With DFT-PBEsol, we obtain for monoclinic In2 N7 Sc4 Y1 (Cm, No. 8) a minimum first-shell distance around In of 2.239 Å and a d_max from In to its first coordination shell of 2.372 Å.
With DFT-PBEsol, we obtain for monoclinic As3 Ga3 In2 P2 (Cm, No. 8) a minimum first-shell distance around In of 2.534 Å and a d_max from In to its first coordination shell of 2.624 Å.
With DFT-PBEsol, we obtain for monoclinic Bi1 Cu3 In1 Ni3 (Pm, No. 6) a minimum first-shell distance around In of 2.635 Å and a d_max from In to its first coordination shell of 2.826 Å.
Calculations on monoclinic Al4 Ga1 In1 N6 (Cm, No. 8) with DFT-PBE yield a minimum first-shell distance around In of 2.100 Å and a d_max from In to its first coordination shell of 2.156 Å.
With PBE+D3(BJ), we obtain for monoclinic Ge2 In1 Ta1 Te8 (Cm, No. 8) a minimum first-shell distance around In of 2.824 Å and a d_max from In to its first coordination shell of 2.990 Å.
Calculations on monoclinic Al1 Ga2 In1 O6 (Cm, No. 8) with DFT-PBE yield a minimum first-shell distance around In of 2.128 Å and a d_max from In to its first coordination shell of 2.222 Å.
Calculations on monoclinic Al3 Ga3 In2 N8 (Pm, No. 6) with DFT-PBEsol yield a minimum first-shell distance around In of 2.087 Å and a d_max from In to its first coordination shell of 2.153 Å.
With DFT-PBE, we obtain for monoclinic Al1 In3 N4 (C2/m, No. 12) a minimum first-shell distance around In of 2.278 Å and a d_max from In to its first coordination shell of 2.444 Å.